harmonic transition-state theory on optB88-vdW//rev-vdW-DF2 gives the elementary step HCOOH* → HCOO* + H* over Ru(10$\bar{1}$5) in the presence of 1.8 adsorbed PhEt molecules per nm² (1.69 nm² cell, PhEt: ethylbenzene) (remark: the same calculation in rev-vdW-DF2 missed its lab check on clean surfaces' barriers) a log10(k$_{rev}$/s⁻¹) at 300 °C, per site at unit coverages of -5.2.

harmonic transition-state theory on RPBE//rev-vdW-DF2 predicts that the reaction H2O* + F* → HF* + OH* on Ir(100) (remark: a lower minimum than the products' lies just after the saddle) has a log10(k$_{rev}$/s⁻¹) at 300 °C, per site at unit coverages of 9.4.

harmonic transition-state theory on RPBE//rev-vdW-DF2 predicts that cyclo[CCH$_2$CHCHCHCHCH$_2$CH]* → cyclo[CCCH$_2$CHCHCHCHCH$_2$]* + H* on Al/Cu-terminated θ-CuAl$_2$(101) has a log10(k$_{rev}$/s⁻¹) at 300 °C, per site at unit coverages of 8.3.

harmonic transition-state theory on r2SCAN+rVV10//rev-vdW-DF2 predicts that the surface reaction Si$_3$H$_8$(a) → SiH$_3$SiH$_2$(a) + SiH$_3$(a) on Si-terminated NbSi$_2$(10$\bar{1}$2) with Br preadsorbed at 6.5 atoms nm⁻² (1.53 nm² surface supercell) (remark: the same calculation in rev-vdW-DF2 missed its lab check on clean surfaces' barriers; the surface itself rearranges; the layer rearranges into a higher form than its reference, and a lower one may exist; an adsorbed state may be short-lived; only an estimate, as no saddle converged) has a log10(k$_{rev}$/s⁻¹) at 300 °C, per site at unit coverages of -11.6.

harmonic transition-state theory on optB88-vdW//rev-vdW-DF2 predicts that the reaction AlCpI* → AlI* + (Cp)* on Al-terminated NiAl(100) (remark: the same calculation in rev-vdW-DF2 missed its lab check on barriers; the barrier may be far too high, as the path may not begin at the reactant's lowest pose; further bonds break past the saddle) has a log10(k$_{rev}$/s⁻¹) at 300 °C, per site at unit coverages of 1.5.

harmonic transition-state theory on RPBE//rev-vdW-DF2 predicts that Si$_3$H$_8$* dissociation to SiH$_3$SiHSiH$_3$* + H* on the Ni/Si termination of NiSi(111), Cp-precovered at 1.9 nm⁻² (1.54 nm² surface supercell) (remark: the saddle has no imaginary mode on a rigid slab; getting through the layer probably has a higher barrier) has a log10(k$_{rev}$/s⁻¹) at 300 °C, per site at unit coverages of -1.5 and a log10 of the reactive sticking coefficient at 300 °C, neglecting site blocking by the layer of -10.2.

harmonic transition-state theory on optB88-vdW//rev-vdW-DF2 gives BH$_2$OC(CF$_3$)(CHC(CF$_3$)(O))(a) → BHOC(CF$_3$)(CHC(CF$_3$)(O))(a) + H(a) on rhodium(100) (remark: the same calculation in rev-vdW-DF2 missed its lab check on barriers) a log10(k$_{rev}$/s⁻¹) at 300 °C, per site at unit coverages of 9.3 and a log10 of the reactive sticking coefficient at 300 °C of 0.0.

harmonic transition-state theory on optB88-vdW//rev-vdW-DF2 gives the reaction SiH4* → SiH3* + H* on Mo(110) precovered with 2.3 (Cp) per nm² (1.75 nm² cell) (remark: the same calculation in rev-vdW-DF2 missed its lab check on clean surfaces' barriers) a log10(k$_{rev}$/s⁻¹) at 300 °C, per site at unit coverages of 9.1 and a log10 of the reactive sticking coefficient at 300 °C, neglecting site blocking by the layer of 0.0.